DFT results

Sc2SeS (R3m) was studied in DFT (LDA), where its density of states within about 0.2 eV of the Fermi energy equals 0.236 states/eV per atom and its avg. Fermi velocity vF equals 2.618 10⁵ m/s.
Within DFT (r2SCAN), an iodine-for-tellurium substitution (I_Te) (site 6 of 7) in Mo₃VSeTe₇ (P3m1) (1 in every 21 substituted) is found to have a total spin magnetic moment of the cell of 3.993 μ_B and a highest spin magnetic moment among all atomic sites of 1.568 μ_B.
Within DFT-PBEsol, the SrAg₂Te₂(001) surface (C2/c) (10.1 Å thick film) is found to have a γ_surf of 0.21 J/m².
A neutral Hg vacancy in HgS (P42/mnm) (32-atom cell, Hg-rich) was studied in PET-MAD-S 1.6+D3(BJ) (machine-learned potential), where its formation energy equals 2.18 eV.
A neutral vacant tungsten site (Va_W) in Ti₂WRu (P4/mmm) (32-atom host supercell) was studied in DFT-PBEsol, where its density of states within about 0.4 eV of the Fermi energy equals 0.893 states/eV per atom.
A neutral Sr interstitial in Sr3Ga3Al2 (P21/m) (32-atom cell, from the pure elements) was studied in rMS-RPBEl (remark: doubtful: it includes the strain energy of another functional's geometry), where its formation energy equals 3.12 eV.
Cd₄AlZn₇S₁₂ (P3m1) (two solute atoms far from each other) was studied in DFT (LDA) (remark: doubtful: it includes the strain energy of another functional's geometry), where its pair association energy (negative favors association) equals -0.048 eV.
Within DFT (r2SCAN), the RbGdTe₄(100) surface (P4/nbm) (6.8 Å thick film) is found to have an ionization energy of 5.00 eV.
Within DFT-PBEsol, Al substituting for Ga in Sc4Ru2GaSn (R-3m) (1 in 4) is found to have a density of states within about 0.4 eV of the Fermi energy of 0.509 states/eV per atom.
Ni₂H (P3̄m1) was studied in DFT-PBEsol, where its density of states within about 0.2 eV of the Fermi energy equals 1.429 states/eV per atom, its avg. Fermi velocity vF equals 1.752 10⁵ m/s, its near-EF spin polarization equals -37.82 % and its highest spin magnetic moment among all atomic sites equals 0.149 μ_B.
Within hybrid DFT (HSE06), Sn substituting for Sb (4-fold site) in Ru9Zn7Sb8 (Fm-3m) (1 in 8) is found to have a substitution energy of 0.69 eV.
Within DFT (r2SCAN), a tungsten-for-cobalt substitution (W_Co) in Co₂AlSi₂ (P3̄m1) (1 in every 12 substituted) is found to have a unit-cell parameter a of 3.931 angstrom, a lattice parameter c of 4.646 angstrom, a ⟨d⟩ from the doped site to its 11 NNs of 2.576 angstrom and an atomic volume change ΔΩ/Ω0 of 3.353 %.